Calculated properties

Task: estimate the PBEsol result for a neutral La vacancy (site 1 of 3) in La3LuO6 [Pm] (30-atom cell).
Answer: total magnetic moment per cell 1 Bohr magnetons and largest local magnetic moment (spin contribution) 0.317 Bohr magnetons

Task: estimate the r2SCAN+rVV10 result for Zr on the Bi site (site 2 of 2) in bismuth vanadium oxide Bi$_{4}$V$_{2}$O$_{11}$ [P-1] (1 in 8).
Answer: total magnetic moment per cell 1 Bohr magnetons and largest local magnetic moment (spin contribution) 0.622 Bohr magnetons

Q: What does r2SCAN give for a neutral N vacancy (next to 4 In) in ordered In$_{0.5}$Al$_{0.5}$N [R3m] (32-atom cell) (remark: doubtful: the moment doesn't fit the electron count, so bands are partly filled on this k-mesh)?
A: The total magnetic moment per cell is 0.625 Bohr magnetons and the largest local magnetic moment (spin contribution) is 0.051 Bohr magnetons.

Task: estimate the LDA result for a neutral As vacancy (site 4 of 5) in GaAl$_{5}$As$_{5}$Sb [Pm] (48-atom cell) (remark: doubtful: the moment doesn't fit the electron count, so bands are partly filled on this k-mesh).
Answer: total magnetic moment per cell 0.796 Bohr magnetons and largest local magnetic moment (spin contribution) 0.042 Bohr magnetons

Q: What does r2SCAN+D4 give for Se substituting for B in w-BN [P63mc] (1 in 24)?
A: The total magnetic moment per cell is 1 Bohr magnetons and the largest local magnetic moment (spin contribution) is 0.346 Bohr magnetons.

Task: estimate the r2SCAN result for a neutral O vacancy (site 6 of 6) in gadolinium vanadium oxide Gd$_{5}$V$_{2}$O$_{12}$ [C2] (38-atom cell).
Answer: total magnetic moment per cell 74 Bohr magnetons and largest local magnetic moment (spin contribution) 6.759 Bohr magnetons

Q: What does OFR2 give for As on the Se site (site 3 of 5) in HfZr$_{2}$SSe$_{5}$ [P3m1] (1 in 20) (remark: doubtful)?
A: The total magnetic moment per cell is 0.333 Bohr magnetons and the largest local magnetic moment (spin contribution) is 0.049 Bohr magnetons.

Q: What does r2SCAN-L give for Co on the Ni site in rhombohedral La$_{2}$MnNiO$_{6}$ [R-3] (1 in 4)?
A: The total magnetic moment per cell is 20.99 Bohr magnetons and the largest local magnetic moment (spin contribution) is 2.853 Bohr magnetons.

Task: estimate the PBEsol result for a neutral Fr vacancy (site 2 of 2) in Fr$_{3}$TeSe [P3] (30-atom cell) (remark: doubtful).
Answer: total magnetic moment per cell 0.242 Bohr magnetons and largest local magnetic moment (spin contribution) 0.045 Bohr magnetons

Q: What does HISS give for a neutral Mn vacancy in copper manganese selenide Cu$_{4}$MnSe$_{4}$ [I-42m] (36-atom cell)?
A: The total magnetic moment per cell is 7.245 Bohr magnetons and the largest local magnetic moment (spin contribution) is 4.273 Bohr magnetons.

Task: estimate the PBEsol result for neutral interstitial N in scandium aluminum nitride ScAl$_{5}$N$_{6}$ [P3m1] (48-atom cell).
Answer: total magnetic moment per cell 1 Bohr magnetons and largest local magnetic moment (spin contribution) 0.263 Bohr magnetons

Q: What does rev-vdW-DF2 give for Bi substituting for Si (site 2 of 7) in 21R-SiC [R3m] (14.3% Bi)?
A: The total magnetic moment per cell is 0.992 Bohr magnetons and the largest local magnetic moment (spin contribution) is 0.347 Bohr magnetons.

Task: estimate the OFR2 result for Ru on the Ge site in MgGeO$_{3}$ ilmenite (25% Ru).
Answer: total magnetic moment per cell 2 Bohr magnetons and largest local magnetic moment (spin contribution) 1.448 Bohr magnetons

Q: What does optB86b-vdW give for a neutral Hf vacancy in calcium hafnium oxide CaHfO$_{3}$ [Imma] (30-atom cell)?
A: The total magnetic moment per cell is 3.999 Bohr magnetons and the largest local magnetic moment (spin contribution) is 0.459 Bohr magnetons.

Task: estimate the WC result for Rh on the Ag site in silver indium telluride AgInTe$_{2}$ [I-42d] (1 in 10) (remark: doubtful: the moment doesn't fit the electron count, so bands are partly filled on this k-mesh).
Answer: total magnetic moment per cell 0.741 Bohr magnetons and largest local magnetic moment (spin contribution) 0.459 Bohr magnetons

Task: estimate the MS0 result for C on the O site in zircon-type ScVO$_{4}$ [I4$_{1}$/amd] (1 in 24).
Answer: total magnetic moment per cell 2.001 Bohr magnetons and largest local magnetic moment (spin contribution) 0.667 Bohr magnetons